Calculated properties

With r2SCAN, we obtain for an additional F atom in a-Ru80P20 (in one cell, at the highest saddle of the easiest endless path, with nearby atoms Ru 2.09, Ru 2.16, Ru 2.19, Ru 2.24 Å away) (remark: a learned potential made the glass) a Bader charge of F of -0.73 e, a rough partial volume of F of 13.8 Å³ and a largest displacement of a host atom (one of Ru) of 1.08 Å.

With r2SCAN, we obtain for an additional F atom in a-Al60Ti40 (in one cell, at the highest saddle of the easiest endless path, with nearby atoms Al 2.01, Al 2.04, Ti 2.06, Ti 2.26, Ti 2.30 Å away) (remark: a learned potential made the glass) a Bader charge of F of -1.02 e, a rough partial volume of F of 7.8 Å³, a change in the cell's magnetic moment on adding F of -0.66 μB and a largest displacement of a host atom (one of Al) of 0.51 Å.

With r2SCAN on r2SCAN+rVV10 geometries, we obtain for an F atom (bonded to W; one of 6 alike) of intact adsorbed WF6 on β-Si3N4(10-10) with 4.5 NH2 and 4.5 NH per nm² (coverage 0.76 per nm²) (remark: a bond of the surface opens) a Bader charge of F (ground state) of -0.61 e and a range of the initial-state F 1s shifts over the like atoms (highest less lowest) of 0.38 eV.

Calculations on an F atom (bonded to Ti of the surface; F-surface Ti 1.95 Å) of reacted NF3 (split into NO (with O from the slab, with no bond to the surface) and 3 × F (on Ti)) on TiO2(101) (anatase, clean surface) (at a coverage of 0.86/nm²) with r2SCAN on r2SCAN+rVV10 geometries (remark: other products may be lower) yield a Bader charge of F (ground state) of -0.60 e.

Calculations on a surface F atom (bonded to Si, and to Al of the adsorbate; level with the adsorbate-free surface's top heavy atom) beside intact adsorbed AlEt3 on F–Si(100)(2×1) with one Si–F bond per dimer atom (at a coverage of 0.85/nm²) with r2SCAN on r2SCAN+rVV10 geometries (remark: at best metastable, as a reacted form is lower) yield a Bader charge of F (ground state) of -0.91 e and a Bader charge of F (with the core hole, counting its charge) of -0.12 e.

With r2SCAN, we obtain for an additional F atom in a-Ta50Si20N30 (in one cell, at the most stable site, with nearby atoms Ta 2.07, Si 2.48, Ta 2.63 Å away) (remark: a learned potential made the glass) a Bader charge of F of -0.81 e, a rough partial volume of F of 2.6 Å³ and a largest displacement of a host atom (one of N) of 1.21 Å.

With r2SCAN on r2SCAN+rVV10 geometries, we obtain for an F atom (bonded to W, and to 2 Co of the surface) of intact adsorbed WF6 on uncovered (0001) face of cobalt (at a coverage of 1.19/nm²) (remark: partly dissociated, with a bond stretched by over 18%) a Bader charge of F (ground state) of -0.70 e, a Bader charge of F (with the core hole, counting its charge) of -0.06 e and an adsorbate's gain of Bader electrons with the core hole (which overstates the charge transfer) of 0.55.

With r2SCAN, we obtain for a defect pair of a F substitutional on O and a F substitutional on O in alpha-BeO (charge -2, atom: F with 2 Be at 1.53 to 1.67 Å, part of the defect) (remark: leaves out electrons in basins with no nucleus) a Bader charge of F (ground state) of -0.93 e.

With r2SCAN on r2SCAN+rVV10 geometries, we obtain for an F atom (bonded to H, and to Hf of the surface; donating an H bond to F) of intact adsorbed HF on F-terminated m-HfO2(-111) (18.3 F nm⁻²) (at a coverage of 0.76/nm²) (remark: the surface is metastable, as it has a lower form; a bond of the surface opens) a Bader charge of F (ground state) of -0.78 e, a Bader charge of F (with the core hole, counting its charge) of 0.00 e and an adsorbate's gain of Bader electrons with the core hole (which overstates the charge transfer) of 0.19.

With r2SCAN on r2SCAN+rVV10 geometries, we obtain for a surface F atom (bonded to Al; 0.1 Å below the adsorbate-free surface's top heavy atom; F-Al 1.66 Å; one of 3 alike) beside intact adsorbed SiMe3Cl on AlN(0001) with 3/4 ML of F (1 ML = one per top-layer Al atom) (at a coverage of 1.00/nm²) (remark: the slab has an unscreened polarization field; at best metastable, as a reacted form is lower; a bond of the surface opens) a Bader charge of F (ground state) of -0.85 e, a Bader charge of F (with the core hole, counting its charge) of -0.01 e and a range of the initial-state F 1s shifts over the like atoms (highest less lowest) of 0.14 eV.

Calculations on an F atom (bonded to 3 Ta of the surface; one of 3 alike) of reacted ClF3 (split into Cl (on Ta) and 3 × F (on Ta)) on uncovered (110) face of tantalum (at a coverage of 0.81/nm²) with r2SCAN on r2SCAN+rVV10 geometries (remark: other products may be lower) yield a Bader charge of F (ground state) of -0.78 e, a Bader charge of F (with the core hole, counting its charge) of -0.09 e, an adsorbate's gain of Bader electrons with the core hole (which overstates the charge transfer) of 0.35 and a range of the initial-state F 1s shifts over the like atoms (highest less lowest) of 0.09 eV.